Computed values

Task: estimate the r2SCAN with HSE06 band edges result for an O monovacancy in Bi₆ZnO₇(PO₄)₂ in C2 (4c position, (x, y, z) = (0.03, 0.23, 0.16), growth chemical potentials minimizing the defect's E_form) (remark: further charges may be stable).
Answer: defect formation energy E^f for a mid-gap Fermi level 0.13 eV

Q: What does r2SCAN with HSE06 band edges give for Cu vacancy in CuGaOS in P21/c (in the growth that favours it most)?
A: The defect formation energy E^f for a mid-gap Fermi level is 0.17 eV.

Task: estimate the r2SCAN with HSE06 band edges result for interstitial Na in Na2Li(NH2)3 in P42/m (in equilibrium with the phases into which the crystal would decompose).
Answer: defect formation energy E^f for a mid-gap Fermi level -0.34 eV

Q: What does r2SCAN+rVV10 with HSE06 band edges give for Cr substituting for Mg in ordered Mg₀.₂Cd₀.₈Te in R3m (at the chemical potential limit most favorable to the defect)?
A: The defect formation energy E^f for a mid-gap Fermi level is 0.92 eV.